Calculated properties

lithium metaborate (space group I-42d), silicon-for-boron substitution
functional: r²SCAN with HSE06 band edges
trap level Et − Ev (0/+): 7.30 eV
trap depth Ec − Et (0/+): 1.92 eV
trap level Et − Ev (-/0): 7.33 eV
trap depth Ec − Et (-/0): 1.88 eV
trap level Et − Ev (2-/-): 8.94 eV
trap depth Ec − Et (2-/-): 0.27 eV

AlInSb2 (space group P-4m2), antisite antimony on the aluminum sublattice
functional: r²SCAN+rVV10 with HSE06 band edges
no-phonon line energy for electron trapping by the defect in charge state +1: 0.64 eV
E_rel (e⁻ capture at q = +1): 0.10 eV
average phonon energy ⟨ħω⟩ for electron trapping at a defect of charge +1: 22 meV
lower limit of the Huang-Rhys parameter for electron capture at q = +1: 4.6
classical ΔEb for nonradiative electron capture at charge +1: 0.72 eV
luminescence peak if a centre of charge +1 captures an electron radiatively: 0.54 eV

CH3O3PPb(10-10) slab (space group R-3), terminated by H (out of H2O), with H, HC (out of H3CPO), H, H, CO, O (out of HO), H2P (out of H2CP), Pb, O, HO (out of H2O) and CO beneath
functional: r²SCAN+rVV10
outward displacement of the outermost H atoms relative to the slab centre: -0.19 angstrom

scandium sesquisulfide (space group P-1), electron self-trapping
functional: r2SCAN
remark: no self-trapped carrier was found
polaron stabilization energy: 0.00 eV

filled beta-Mn-type Mo3NPd2, Ba at infinite dilution
functional: r2SCAN
remark: it replaces Mo; with a chemical potential of -0.08 eV for the replaced atom
enthalpy of solution from the pure element: 4.29 eV

sinoite (disilicon dinitride oxide), phosphorus-for-nitrogen substitution
functional: r²SCAN with HSE06 band edges
remark: further charges may be stable
zero-phonon line energy E_ZPL for capture of a hole by the defect with charge -2: 5.42 eV
Franck–Condon relaxation energy on hole trapping by the -2 charge state: 2.75 eV
luminescence peak if a centre of charge -2 captures a hole radiatively: 2.67 eV
full width at half maximum of the emission band at 300 K for hole capture at charge -2: 0.94 eV

yttrium orthoscandate (space group P6_3cm), vacant oxygen site, Wyckoff 6c, x = 0.36, y = 0, z = 0.44
functional: DD-RSH-CAM
remark: further charges may be stable
trap level Et − Ev (+/2+): 4.30 eV
trap depth Ec − Et (+/2+): 2.15 eV
trap level Et − Ev (0/+): 5.28 eV
trap depth Ec − Et (0/+): 1.17 eV

HoTaO4 (space group C2/c), Zr on Ho's site
functional: r²SCAN with HSE06 band edges
full width at half maximum of the emission band at 300 K for hole capture at charge 0: 0.66 eV